First-principles data

When Ag2B2STe2Se [C2] is calculated with revTPSS, the conduction-band effective mass is 0.22 mₑ.